{"formula": "Cu at the (101̄3)[12̄10] symmetric tilt grain boundary in hcp Ru", "case": "substitutional (Ru replaced), solute loading 2.25 atoms per nm²", "xc": "r2SCAN", "shortest Cu-Ru distance [Å]": 2.50, "Bader charge of the Cu solute [e]": 0.06, "expansion normal to the boundary, relative to the clean one [Å]": -0.02}